Calculated properties

| Formula | Space group | System | Method | Remark | Result | experiment |
|---|---|---|---|---|---|---|
| tetragonal MgHgTe₂ | I4̄2d | mercury self-interstitial | r2SCAN+rVV10 with HSE06 band edges | further charges may be stable | zero-phonon line (ZPL) for electron capture at q = +1 0.92 eV; structural relaxation energy after a defect of charge +1 captures an electron 0.26 eV; average phonon energy ⟨ħω⟩ for electron trapping at a defect of charge +1 17 meV; emission maximum assuming radiative electron capture by a center of charge +1 0.66 eV; emission FWHM at 300 K for electron capture in charge state +1 0.28 eV | - |
| hexagonal SrSO₄ | P6₄22 | calculated at 300 K | DFT-r2SCAN | - | κ-weighted median phonon group velocity for transport along the least conductive direction 2.2 km s⁻¹ | - |
| Hf3Mn2In3 | P-62m | - | r2SCAN + spin-orbit coupling | - | mL(Hf) with spins along the c direction -0.046 μ_B; mL(Mn) with spins along the c direction -0.014 μ_B; Hf orbital moment for magnetization along the a axis -0.049 μ_B | - |
| TlCrTiCl6 | C2/c | - | r2SCAN + spin-orbit coupling | - | orbital magnetic moment of chromium with spins along the b axis -0.012 μ_B | - |
| TaFe2Pt | I-4m2 | - | DFT-r2SCAN | - | electric field gradient Vzz at Ta -2.82 ×10²¹ V/m²; Ta NQCC (absolute value) 216 MHz; highest Ta NQR frequency 46.3 MHz; electric field gradient Vzz at Pt -2.91 ×10²¹ V/m²; ηQ(Pt) 0.00 | - |
| Rb | Im-3m | - | rVV10 | from a calculation that gave no moduli | elastic stiffness constant C11 3.7 GPa; elastic stiffness constant C12 3.2 GPa; elastic stiffness constant C13 3.2 GPa; elastic stiffness constant C33 3.7 GPa; elastic stiffness constant C44 2.3 GPa; elastic stiffness constant C66 2.3 GPa | C11 = 3 GPa (bcc, 298 K), C12 = 2.5 GPa (bcc, 298 K), C44 = 1.64 GPa (single crystal, 298 K) |
| cubic Pd₃Sn (111)/rhombohedral Ge₄As₂Te₇ (0001) stack | - | - | r2SCAN+rVV10 with HSE06 band edges | this method failed a lab check: a barrier's change between two metals on one substrate | n-type barrier height 0.05 eV | - |
| tetragonal ScPd₁₄Au | P4/mmm | - | DFT-r2SCAN | - | electric field gradient Vzz at Au 2.43 ×10²¹ V/m²; ηQ(Au) 0.00 | - |
| hexagonal CaNi₅ | P6/mmm | - | r2SCAN + spin-orbit coupling | - | magnetocrystalline anisotropy constant 0.86 MJ/m³; magnetic anisotropy energy (MAE) 0.086 meV per magnetic atom; anisotropy field Ba 5.9 T; magnetic hardness parameter κ 2.82; upper bound on (BH)_max 27 kJ/m³ | - |
| LaRhO3 | Pnma | Hf on La's site, in the growth that favours it most | r2SCAN with HSE06 band edges | further charges may be stable | formation energy in the +1 charge state with the Fermi level at the valence band maximum 0.06 eV | - |
| Co6Ge2Si | Amm2 | - | r2SCAN + spin-orbit coupling | - | Si orbital moment for magnetization along the a axis -0.003 μ_B; orbital magnetic moment of silicon with spins along the b axis -0.001 μ_B | - |
| interface of In₀.₅₆₂₅Ga₀.₄₃₇₅P₀.₃₇₅Sb₀.₆₂₅ with GaSb on a (001) GaSb substrate | - | - | HSE06 + spin-orbit coupling | - | conduction band discontinuity ΔEc (positive if higher in the second layer) 0.274 eV; computed band gap Eg of the first layer 0.551 eV | - |